Calculations on TaMoNb₄W₁₀ (Amm2, orthorhombic) with GGA-PBEsol yield a volume of 16 Å³/atom.
Calculations on ScIn₃Bi₂O₄ (Amm2, orthorhombic) with r²SCAN yield a volume of 19 Å³/atom.
Calculations on Sb2NiCS2 (Cm) with PET-OMat-S (machine-learned potential) (remark: doubtful) yield a volume of 19 Å³/atom.
With PET-OMat-S (machine-learned potential), we obtain for FeCo₂NiPd (P-1, triclinic) a volume of 12 Å³/atom.
Calculations on Pb2Sn2SeS2Te (Amm2) with r2SCAN+rVV10+SOC yield a volume of 27 Å³/atom.
With GGA-PBEsol, we obtain for RhPt₂Cu₄Ni (I4/mmm, tetragonal) a volume of 13 Å³/atom.
Calculations on Cs2PbSn2Te4 (C2/m) with PET-MAD-S 1.6 (machine-learned potential) yield a volume of 41 Å³/atom.
Calculations on Cd4Zn6Te3SSe6 (Pm) with Stillinger-Weber (force field) yield a volume of 26 Å³/atom.
Calculations on LaPt₄CuGa₂ (R-3m, rhombohedral) with PET-OMat-S (machine-learned potential) yield a volume of 18 Å³/atom.
With MACE-MPA-0 (machine-learned potential), we obtain for Zr₂Ti₂Al₃ (Cmmm, orthorhombic) a volume of 18 Å³/atom.
With DFT-LDA, we obtain for SnPb₃Se₄ (C2/m, monoclinic) a volume of 28 Å³/atom.
With PET-OMat-S (machine-learned potential), we obtain for EuPd₃ (Pm-3m, cubic) a volume of 18 Å³/atom.
Calculations on PbGeSe₂ (Cm, monoclinic) with DFT-LDA yield a volume of 25 Å³/atom.
Calculations on Rb4GaI5 (I4) with PET-OMat-S (machine-learned potential) yield a volume of 50 Å³/atom.
With r2SCAN+rVV10, we obtain for CrMoPt₆ (P-6m2, hexagonal) a volume of 15 Å³/atom.
With HSE, we obtain for CdZnSiGeAs₄ (I-4, tetragonal) a volume of 23 Å³/atom.